First-principles data

Calculations on an O vacancy with added H near the interface of SiO₂ on the polar faces of GaN (1.2 Å into amorphous SiO₂ from interface 1 (Ga face, (0001), of GaN)) with DFT-HSE06 (remark: one site in one model; includes a wider rearrangement of the stack; not checked against measurements) yield a binding energy (positive if bound) relative to interstitial H 3.9 Å into the amorphous SiO2 (Fermi level at the CBM of GaN) of 0.98 eV.